compound, symmetry, system, theory, result
Cs2SnSe2S, C2/m, -, hybrid DFT (HSE06), calculated band gap 3.00 eV
La6RuZn2, Amm2, -, DFT (r2SCAN), D(EF) 1.02 per eV per atom
Ti2MoSb, P4/mmm, -, DFT (r2SCAN), bulk modulus B0 153 GPa
Ca8AsP3Br4, R-3m, -, r2SCAN+rVV10, V/N 26.9 Å³/atom
CaYZnIn, P4mm, -, DFT (r2SCAN), heat of formation -0.47 eV atom⁻¹
PbNiIn2O6, R3, -, r2SCAN+U shifted to the HSE06 gap, calculated absorption onset energy minus bandgap 0.74 eV; direct absorption edge (α = 10 μm⁻¹) 3.14 eV; optical absorption coefficient for vertical transitions at a wavelength of 589 nm 0.22 per μm; ideal solar cell efficiency for a 0.5 μm thick absorber with direct absorption only 12.1 %
Sr2HgF8, Immm, -, DFT (r2SCAN), calculated band gap 0.00 eV
LaCrAsO, P4/nmm, -, DFT (r2SCAN), bulk modulus B0 78 GPa
Sr3Ni4Sb4, I-43m, -, DFT (r2SCAN), 450 nm reflectance 37 %; 550 nm reflectance 44 %; 633 nm reflectance 42 %; 650 nm reflectance 43 %
Ba2YAg5S6, C2/m, -, DFT (r2SCAN), conduction-band effective mass along b 0.35 m_0; electron m* at 20° relative to the a axis 0.58 m_0; electron effective mass in a direction tilted 20 degrees from the perpendicular to the ab plane 1.7 m_0
Ca5Cd3, P4/mmm, -, DFT (r2SCAN), 450 nm reflectance 42 %; 550 nm reflectance 59 %; 633 nm reflectance 81 %; 650 nm reflectance 82 %
C13H13BrO3S, P-1, -, r2SCAN+rVV10, electron band mass 6.10 m_0
TiFeCuSn, F-43m, 119Sn Mössbauer spectrum, DFT (r2SCAN), Sn Mössbauer shift δ (w.r.t. CaSnO3 or SnO2) 1.22 mm/s; Sn quadrupole splitting 0.00 mm/s; zz component of the Sn electric-field-gradient tensor in its principal axis system 0.052 ×10²¹ V/m²; EFG asymmetry parameter η at the Sn site 0.00
ZrPt5Al, P4/mmm, -, DFT (r2SCAN), N(EF) including spin-orbit coupling 0.31 per eV per atom; SOC-corrected cohesive energy 5.96 eV atom⁻¹
SrCaCu(PO4)2, P-1, -, DFT (r2SCAN), magnetic moment 0.00 Bohr magnetons per atom
C14 Laves phase NbFe2, -, -, DFT (r2SCAN), optical absorption per unit volume of a small spherical particle in water between 400 and 700 nm 11 μm²/μm³; optical absorption per unit volume of a small spherical particle in water between 700 and 1350 nm 3.8 μm²/μm³
SrYPd2P2, P-3m1, -, DFT (r2SCAN), color coordinate L* 73; a* 5; CIE 1976 b* coordinate 9; CIELAB chroma C* 10
LiSr3MoO6, C2/c, -, r2SCAN+U, electron occupation of the 4d subshell per molybdenum atom 3.5; DOS-weighted average of E − E_VBM over occupied Mo 4d states -4.89 eV; electron occupation of the 2p subshell per oxygen atom 5.2; DOS-weighted average of E − E_VBM over occupied O 2p states -3.27 eV
Nb9Te2S3, P21/m, -, DFT (r2SCAN), average Bader volume of Nb 16.2 Å^3; average Bader volume of Te 32.4 Å^3; average Bader volume of S 19.4 Å^3
BaLa2Se4, Cmcm, -, r2SCAN+rVV10, electron occupation of the 5p subshell per barium atom 6.0; DOS-weighted average of E − E_VBM over occupied Ba 5p states -12.17 eV; electron occupation of the 5d subshell per lanthanum atom 1.8; electron occupation of the 4f subshell per lanthanum atom 0.2; DOS-weighted average of E − E_VBM over occupied La 4f states -0.86 eV; electron occupation of the 4p subshell per selenium atom 4.9
Pd2AgAl3, P4/mmm, -, DFT (r2SCAN), zz component of the Pd electric-field-gradient tensor in its principal axis system 0.71 ×10²¹ V/m²; EFG asymmetry parameter η at the Pd site 0.00; magnitude of the Pd quadrupole coupling constant 11.3 MHz; highest pure quadrupole resonance frequency of palladium 3.40 MHz; zz component of the Ag electric-field-gradient tensor in its principal axis system -0.22 ×10²¹ V/m²; EFG asymmetry parameter η at the Ag site 0.00
IrPSeS3, C2/m, -, r2SCAN+rVV10, bulk modulus B0 40 GPa
InSbTe3, Pnma, -, r2SCAN+rVV10, calculated minimum direct band gap 0.89 eV; calculated electronic band gap Eg with SOC included 0.50 eV
La4Hf3O12, P-1, -, DFT (r2SCAN), me* at 24° from [01−1] 0.87 m_0; me* at 18° from [111] 1.1 m_0; electron m* at 3° relative to the a axis 2.8 m_0
FeCo3, Pnma, -, DFT (r2SCAN), heat of formation 0.02 eV atom⁻¹
BiMnSn2Se5, Cmc21, -, r2SCAN+rVV10, D(EF) 0.33 per eV per atom
Na4NpO4, C2/m, -, DFT (r2SCAN), calculated minimum direct band gap 0.47 eV; calculated electronic band gap Eg with SOC included 0.24 eV
Sr4GaSb4, P42/nmc, -, r2SCAN+rVV10, modulus of rigidity 17.2 GPa; Young modulus 44.7 GPa; transverse contraction ratio 0.30; mass per unit volume 4.86 g/cc; bulk modulus under hydrostatic loading 38.0 GPa; universal anisotropy index A^U 1.2
K2MgHfS4, P2/m, -, DFT (r2SCAN), V/N 22.9 Å³/atom
K2MgRh2O6, R-3, -, DFT (r2SCAN), magnitude of the O quadrupole coupling constant 4.37 MHz; highest pure quadrupole resonance frequency of oxygen 1.24 MHz
Ba2HI2F, P-4m2, -, hybrid DFT (HSE06), calculated band gap 4.53 eV
K2MoI2Cl4, C2/m, -, hybrid DFT (HSE06), largest magnitude of the magnetisation integrated over one Mo-centred atomic sphere 1.39 μ_B